Calculated properties

ωB97X-D3(BJ) run on gas-phase ligand exchange InCp + Al(CH3)3 → In(CH3) + Al(CH3)2Cp finished: first reactant's reacting In–C bond length = 2.59 Å, Mayer bond index for the In-C bond that reacts in the first reactant = 1.35, net charge on the In atom in reactant 1 by Hirshfeld partitioning = 0.23 e, second reactant's reacting Al–C bond length = 1.96 Å, Mayer's bond order for the reacting aluminum-carbon bond in the second-listed reactant = 1.05, Hirshfeld partial charge on the Al atom of the second reactant = 0.59 e
ωB97M-V//ωB97X-D3(BJ) run on gaseous SiClI, name: chloroiodosilylene finished: ΔE for cation relaxation from the neutral equilibrium structure = -0.33 eV, anion relaxation energy (E_relaxed − E_neutral geometry) = -0.27 eV
DFT-PBEsol run on hydroxylated α-Al2O3(0001), with 15.3 bridging OH per nm², band of the Si-H stretch of SiH2 bonded to Cl and O (2 modes per cell) at the reacting site after the step O-H* + SiH2Cl2 → O-SiH2Cl* + HCl, 1.4 nm² cell (remark: not checked against measurements; the product may have lower forms) finished: IR band intensity per simulation cell (electric field along the surface normal) = 4.0 km/mol
transition-state theory on r2SCAN-D4//PBE0-D3(BJ) with Lindemann falloff run on gas-phase reaction BH2N(C(CH3)(NCH3))(CH3) → CH3NC(CH3)NCH2 + BH3 (remark: the same calculation in ωB97M-V missed its lab check on main-group rates; the saddle lies below the separated products) finished: log10(k_max / s⁻¹) at 300 °C in 100 Pa N₂, with k_max an upper bound on the rate constant = -7.4
HSE06 on r2SCAN geometries run on amorphous InGaZnO₄ generated with a cooling rate of 3 K/ps, Zn atom (neighbours O at 1.89, 1.92, 1.95 and 2.08 Å; nearest metal Ga at 3.15 Å; 2.8 Å from the defect) at interstitial H (charge 0; as H on metal; nearest metals Zn at 1.7 Å, Ga at 2.1 Å, Zn at 2.8 Å, Ga at 3.2 Å and In at 3.4 Å) (remark: a learned potential made the glass; the isotropic part lacks core polarization; this form is never the stable one in HSE06) finished: ⁶⁷Zn isotropic hyperfine parameter A_iso = -3.9 MHz, ⁶⁷Zn hyperfine tensor eigenvalue closest to zero = -3.6 MHz, ⁶⁷Zn hyperfine principal value (intermediate in magnitude) = -4.0 MHz, largest-magnitude principal component of the zinc-67 hyperfine interaction = -4.1 MHz
RPBE//r2SCAN+rVV10 run on Si(100)-(2×1):F with one F on each dimer atom, etch step F2(g) → F (on a further Si and a further Si) + F (on its neighbour Si), with the surface's Si-Si parted (the first reaction of F2 near the Ge-Si dimer bond of (*Si)2(*SiF)GeF; Ge in place of the reacting Si atom), surface unit cell of 1.18 nm² (remark: not checked against measurements) finished: adsorption energy before reaction (negative if bound) = 0.25 eV, energy of reaction, separated reactants to product = -4.88 eV
PBE0-D3(BJ)//ωB97X-D3(BJ) run on gaseous SrMe, name: methylstrontium (remark: not checked against measurements) finished: vertical ionization potential = 5.19 eV, adiabatic ionization energy = 5.16 eV, vertical electron affinity (VEA) = 0.80 eV, adiabatic electron affinity (AEA) = 0.83 eV, vertical photodetachment energy of the anion = 0.83 eV
DFT-r2SCAN run on P substituting for Ni at the Σ5 (310)[001] symmetric tilt grain boundary in fluorite NiSi₂, most open Ni substitutional site, solute coverage 1/0.92 nm⁻² (remark: not checked against measurements) finished: E_seg vs. substitutional solute in bulk NiSi₂ (E_seg < 0: segregation favored) = -1.42 eV
r2SCAN+rVV10 run on short-circuited RuAl(001)/wz-Al₀.₆₇Sc₀.₃₃N(0001)/RuAl(001) heterostructure with each electrode terminated by its Ru plane, 8 cation layers thick, ordered alloy with zigzag minority-cation chains, CsCl-type RuAl strained to match the film, abrupt interfaces, single domain (remark: this method missed its lab check; the electrode is strained by up to 5.5%; includes any change in the interface's bonding) finished: change in electron barrier height on polarisation reversal (pointing away from the electrode minus towards it) = 0.64 eV, switching-induced shift of the electron injection barrier, extrapolated to a thick film (P away from minus toward the electrode) = 0.67 eV, λ_eff = 0.028 Å
transition-state theory on r2SCAN+rVV10 (no better than guessing on published processes) run on uncovered Ru(0001) compared with hydroxyl-covered monoclinic ZrO₂(-111), bridging OH density 4.5 nm⁻², initial uptake of bis(cyclopentadienyl)ruthenium with no inhibitor, under 10 Pa of precursor (remark: this method missed its lab check on sticking probabilities; first steps on ideal surfaces, not a film's selectivity; this approach missed its lab check on selectivity; uptake on Ru(0001) may be too high; uptake on ZrO2 may be too high) finished: lg of the substrate-to-substrate uptake rate ratio, Ru(0001) divided by ZrO₂, T = 150 °C = 18.5, lg of the substrate-to-substrate uptake rate ratio, Ru(0001) divided by ZrO₂, T = 250 °C = 15.8, lg of the substrate-to-substrate uptake rate ratio, Ru(0001) divided by ZrO₂, T = 350 °C = 14.0
ωB97X-D3(BJ) run on gaseous GaF2I⁻, doublet, anion of: difluoroiodogallium finished: Ga partial atomic charge (Hirshfeld) = 0.19 e, net charge on each F atom from Hirshfeld population analysis = -0.40 e, I partial atomic charge (Hirshfeld) = -0.39 e, Hirshfeld spin density on Ga = 0.70, Hirshfeld spin population per F atom = 0.07, Hirshfeld spin density on I = 0.17
scalar-relativistic Hartree-Fock run on isolated system of one neutral gallium atom and one neutral germanium atom, lowest-lying state found, unrestricted orbitals (remark: unlike r2SCAN's) finished: number of spin-up minus spin-down electrons with the atoms 1.8 Å apart = 3
r2SCAN+rVV10//rev-vdW-DF2 run on incoming H atom adsorbed on Mo(110) with 11.4 O per nm² already on the surface, 1.75 nm² surface supercell (remark: the same calculation in rev-vdW-DF2 missed its lab check on clean surfaces; the layer has a lower arrangement that the search missed) finished: E_f [reference species: H₂(g)] = -0.53 eV
DFT-HSE06 run on diamond-cubic Ge (space group Fd-3m), silver at a substitutional site (remark: an unsure finite-size correction; unreliable, as a larger cell changes the relaxation energy greatly; this method missed its lab check on levels) finished: average vibrational quantum for electron capture by a centre of charge 0 = 23 meV
transition-state theory on optB88-vdW//r2SCAN+rVV10 run on clean Cu(111) surface, reaction [C2H5O]* + Hf(NMe2)4 → NMe2* + [C2H5O]Hf(NMe2)3 (Hf(NMe2)4 = tetrakis(dimethylamido)hafnium) at a full inhibitor layer of ethanol (bound by EtOH → C2H5O* + ½ H2; 4.7 per nm²), less one molecule per cell,, 1.48 nm² slab cell, gas phase at 10 Pa (remark: not checked against measurements; from a constrained structure, not a true saddle; the top may be a constrained point on the way into the layer; with estimated vibrations) finished: log10 of the net turnover frequency in s⁻¹ at 150 °C, neglecting competing reactions = -1.3, log10 of the net turnover frequency in s⁻¹ at 250 °C, neglecting competing reactions = -2.1, log10 of the net turnover frequency in s⁻¹ at 350 °C, neglecting competing reactions = -2.6
rev-vdW-DF2 run on splitting of C₂H₅* into CH₃* and CH₂* on the (010) face of NiSi terminated by nickel and silicon (b the shortest axis, c the longest) (remark: not checked against measurements) finished: ΔrE for separately adsorbed species = -0.39 eV
r2SCAN+rVV10 run on In_2 cluster on the clean AlN(10-10) surface, most stable isomer lying flat on the surface finished: smallest In-In separation within the cluster = 2.87 Å, nearest-neighbor distance to a surface N atom = 2.40 Å, Bader net charge on the supported cluster (positive = electron-deficient) = 0.05 e, net spin magnetisation of the cluster by Hirshfeld partitioning = 0.0 μB, adhesion energy from a single-point free-cluster reference at the supported geometry (positive if bound) = 3.18 eV
optB86b-vdW on r2SCAN geometries run on NbN (space group P-6m2), silicon-for-niobium substitution (remark: not checked against measurements) finished: solution energy of Si relative to bulk Si and bulk Nb = 4.07 eV
r2SCAN-D4/SMD//B3LYP-D4 run on aqueous cleavage of the Si-O bond of SiF2-O in the ring SiF2O(SiH2O)3 (a cluster model of SiO2) by HF, microsolvated by 3 extra waters, 1 mol/L etchant, associative route (remark: this method missed its lab check) finished: G_rel of the 4th intermediate (adduct, 25 °C, separated reactants as reference) = 26.8 kJ/mol, free energy of the Si–O bond-breaking transition state TS4 relative to the isolated reactants at 25 °C = 36.6 kJ/mol, relative free energy of the product complex (PC) at 25 °C, with the sum of the isolated reactants set to zero = 22.7 kJ/mol
PBE0-D3(BJ)//ωB97X-D3(BJ) run on gas-phase dissociative ionization e⁻ + GeMe(NH2)2 → Ge(NH2)2⁺ + CH3 + 2 e⁻ (remark: not checked against measurements) finished: minimum energy thermochemically required for the reaction at 0 K = 9.64 eV
ωB97M-V//ωB97X-D3(BJ) run on gaseous ScCl3, name: scandium trichloride finished: chlorine 3p content of the orbital vacated by vertical electron removal = 100 %, hole-orbital RMS radius (vertical ionisation) = 2.5 Å
r2SCAN+rVV10//rev-vdW-DF2 run on the reaction NH* + O* → OH* + N* on Al-terminated RuAl(100) (remark: not checked against measurements) finished: ΔrE for separately adsorbed species = 0.21 eV
transition-state theory on rev-vdW-DF2//r2SCAN+rVV10 run on O-bound (ethylcyclopentadienyl)ruthenium fragment from the reaction of (EtCp)2Ru with surface O-H (byproduct EtCpH) on amorphous TiO₂ having 4.1 OH per nm², reaction Ru(EtCp)* + H2 → RuH(EtCp)* + H* (with that H on an atom that held the fragment), 1.46 nm² slab cell, gas phase at 10 Pa (remark: not checked against measurements; includes a rearrangement of the surface; one patch of a glass that a learned potential made; the adsorbed molecule has a nearly broken bond) finished: Arrhenius activation energy Ea with the adsorbed state as initial state, T = 250 °C = 0.56 eV, log10 of the rate constant from the adsorbed state in s⁻¹ at 250 °C = 7.6, log10(r_fwd / s⁻¹) per site at 250 °C, reverse reaction neglected = -1.5
DFT-r2SCAN run on Zn-doped polar orthorhombic Hf₀.₅Zr₀.₅O₂ (Pca2₁) with Zn on 3.12% of cation sites and charge-compensating vacancies on 1.56% of O sites, (001)-oriented film at 0% biaxial strain, single Zr₁₆Hf₁₅ZnO₆₃ special quasirandom structure (remark: not checked against measurements) finished: lattice constant a = 5.260 Å, lattice constant b = 5.049 Å, lattice constant c = 5.090 Å